Simulation summary

Compound  Symmetry  System  Theory  Remark  Result
YPdP  P63/mmc  same cell size and shape as LaPdP  MN12-SX  -  calculated VBM–CBM gap 0.00 eV
Cs2KTlF4  Cm  -  HSE06+BSE  -  binding energy E_bind of the lowest momentum-direct exciton 1.434 eV; spectral position of the lowest-energy bright exciton 4.198 eV; n(589 nm) with excitonic effects 1.777
CdZn6Se7  R3m  -  GAM  -  calculated minimum direct band gap 1.123 eV
Mo3Mn3Ir3Si2Ge  Imm2  -  vdW-DF-C09  -  mean density of states in a window of roughly ±0.4 eV centred on EF 0.400 states/eV per atom; spin polarization near the Fermi level 30.74 %; maximum site-projected spin moment 2.518 Bohr magnetons
CaMg7  P-6m2  -  DFT-LDA  -  mean atomic volume 23.5 Å3/atom
Ti2Rh2Co3Ni  Fmmm  -  rev-vdW-DF2  -  mean density of states in a window of roughly ±0.2 eV centred on EF 1.135 states/eV per atom
TaCoSi  Cmcm  -  MACE-MPA-0 (machine-learned potential)  -  mean atomic volume 13.3 Å3/atom
CrAuTe4  P2/m  -  DFT-LDA  not the ground state; doubtful: it includes the strain energy of another functional's geometry  formation energy -0.01 eV/atom
AgZn2InSe4  I-42m  -  r2SCAN meta-GGA  -  mean atomic volume 25.3 Å3/atom
Ti4C3Si  Pmm2  -  GGA-PBEsol  -  mean density of states in a window of roughly ±0.2 eV centred on EF 0.479 states/eV per atom
MgSc4C2S  P-6m2  -  PET-OMat-S (machine-learned potential)  -  formation energy -0.86 eV/atom
IrRhIn2  Fm-3m  -  TPSS  -  mean atomic volume 16.7 Å3/atom